Simulation summary

In$_{2}$GaSb$_{3}$ (Cc) by SevenNet-0 (machine-learned potential) (remark: without LO-TO splitting) => highest Γ-point phonon frequency 171 cm⁻¹
Al$_{3}$SbAs$_{2}$ (P3m1), +4.5% [11$\bar{2}$0]/[1$\bar{1}$00] shear strain by DFT-PBE (remark: without LO-TO splitting) => highest Γ-point phonon frequency 358 cm⁻¹
CdZnSeTe (R3m), biaxially strained by -2.4% in the (10$\bar{1}$0) plane by DFT-PBE (remark: without LO-TO splitting) => highest Γ-point phonon frequency 193 cm⁻¹
In2AlAs2Sb (Imm2), +2% uniaxial strain along [001], other dimensions held by DFT (LDA) (remark: without LO-TO splitting) => highest Γ-point phonon frequency 328 cm⁻¹
TiTaSiGe (Pmmm) by MACE-MPA-0 (machine-learned potential) (remark: without LO-TO splitting) => highest Γ-point phonon frequency 354 cm⁻¹
ZnPtF6 (R-3) by DFT-PBE (remark: without LO-TO splitting) => highest Γ-point phonon frequency 583 cm⁻¹
PdAu2In3 (Cmmm) by PET-OMAD-S (machine-learned potential) (remark: doubtful: it relaxed to a cell whose proportions differ from the given one's by over 8%; without LO-TO splitting) => highest Γ-point phonon frequency 195 cm⁻¹
rhombohedral Bi2Se3 (R-3m) by GFN1-xTB (tight binding) (remark: without LO-TO splitting) => highest Γ-point phonon frequency 208 cm⁻¹ [experiment: highest zone-centre phonon 180 cm⁻¹ (bulk A1g(2) mode, cooled in He-flow cryostat, Raman scattering)]
L12 Pt3Zn (Pm-3m) by DFT-PBE (remark: without LO-TO splitting) => highest Γ-point phonon frequency 185 cm⁻¹
Sc2InGa2N5 (R3m) by PET-OMat-S (machine-learned potential) (remark: without LO-TO splitting) => highest Γ-point phonon frequency 643 cm⁻¹
In$_{2}$ScAlN$_{4}$ (Cm), cell parameters taken from In$_{2}$GaAlN$_{4}$ by DFT-PBE (remark: without LO-TO splitting) => highest Γ-point phonon frequency 666 cm⁻¹
HfW$_{2}$N$_{3}$ (I4/mmm) by MACE-MPA-0 (machine-learned potential) (remark: without LO-TO splitting) => highest Γ-point phonon frequency 543 cm⁻¹
LuNi$_{2}$Si$_{2}$ (I4/mmm) by optB88-vdW (remark: without LO-TO splitting) => highest Γ-point phonon frequency 422 cm⁻¹
SnSiGe2 (Pmm2), at 2 GPa by DFT-PBE (remark: without LO-TO splitting) => highest Γ-point phonon frequency 359 cm⁻¹
CrNbN$_{2}$ (R$\bar{3}$m) by PET-OMat-S (machine-learned potential) (remark: without LO-TO splitting) => highest Γ-point phonon frequency 602 cm⁻¹
PdBr$_{2}$ (C2/c), +3.6% [001]/[010] shear strain by PBE+D3(BJ) (remark: without LO-TO splitting) => highest Γ-point phonon frequency 260 cm⁻¹